Calculated properties

When monoclinic HfO₂, space group P21/c (clamped to the polar phase's (011) plane at +1% biaxial strain, in its own lowest orientation) is calculated with GGA-PBEsol (remark: not checked against measurements), the ΔE relative to the polar Pca2_1 film is 61.1 meV per formula unit.
We ran r2SCAN+rVV10 on the P21/c monoclinic phase of ZrO₂ with Ca dopants at 3.12% of cation sites and charge-neutralizing O vacancies at 1.56% of sites (clamped to the polar phase's (001) plane at +3% biaxial strain, in its own lowest orientation, one quasi-random Zr31CaO63 cell) (remark: not checked against measurements) and found that its ΔE relative to the polar Pca2_1 film is -91.1 meV per formula unit.
When the nonpolar orthorhombic Pbcn polymorph of HfO₂ at an Mg cation fraction of 3.12% and a compensating O-vacancy site fraction of 1.56% (clamped to the polar phase's (001) plane at -3% biaxial strain, in its own lowest orientation, one quasi-random Hf31MgO63 cell) is calculated with r2SCAN meta-GGA (remark: not checked against measurements), the ΔE relative to the polar Pca2_1 film is -28.6 meV per formula unit.
We ran GGA-PBEsol on tetragonal P42/nmc Hf₀.₅Zr₀.₅O₂ (clamped to the polar phase's (111) plane at -1% biaxial strain, in its own lowest orientation, one quasi-random Hf16Zr16O64 cell) (remark: the same calculation in r2SCAN+rVV10 missed its lab check) and found that its ΔE relative to the polar Pca2_1 film is 46.7 meV per formula unit.